Computed values

- ScAgSn2Se4 [P-1], P2/m order: HSE06 computed band gap 0.74 eV
- Li$_{3}$NiO$_{2}$ [P4$_{2}$/mnm]: mBEEF E$_{form}$ -1.53 eV/atom
- CuMnO2 [P-1]: r2SCAN net spin moment 0.00 μ_B/atom
- CaRh2O6 [P-31m], on the lattice of SrRh2O6: TM (remark: doubtful: the average over energy may be far from the value at the Fermi level itself, and can even change the other way) DOS within ~0.2 eV of E$_{F}$ 0.539 states/eV per atom
- MnCo$_{2}$Al [Fm$\bar{3}$m], biaxially strained by -1.5% in the (001) plane: LDA DOS within ~0.2 eV of E$_{F}$ 0.534 states/eV per atom, mean Fermi velocity ⟨v$_{F}$⟩ 1.491 10⁵ m/s, spin polarisation of the electronic states near the Fermi level 89.52 %, highest spin moment of any atom 2.446 μB, MAE per atom (> 0 for easy axis) 0.034 meV per atom, K$_{MCA}$ (> 0 for an easy axis) 0.497 MJ/m³
- Ba$_{3}$Al$_{2}$In$_{4}$ [C2/m], P = 6 GPa: LDA DOS within ~0.2 eV of E$_{F}$ 0.506 states/eV per atom
- alpha-YPS, +1% axial strain along [001] at fixed cross-section: r2SCAN (remark: without LO-TO splitting) highest phonon wavenumber at q = 0 (without LO–TO splitting) 1035 1/cm
- Zr$_{2}$V$_{4}$Mo$_{2}$Si$_{3}$Ge [C2]: PET-OMAD-S (machine-learned potential) atomic volume 14.9 Å³/atom
- MnBi$_{2}$S$_{4}$ [C2/m], AFM stacking of FM (001) layers: r2SCAN calculated density 5.944 g cm⁻³, average nearest-neighbor distance 2.591 Å
- IrNTe [P2$_{1}$/c]: revTPSS computed lowest direct band-gap energy E$_{dir}$ 1.065 eV
- wolframite-type nickel(II) molybdate, all spins aligned parallel: PBEsol atomic volume 10.2 Å³/atom
- CrNi$_{2}$In [Pm$\bar{3}$m]: MACE-MPA-0 (machine-learned potential) (remark: without LO-TO splitting) highest phonon wavenumber at q = 0 (without LO–TO splitting) 272 1/cm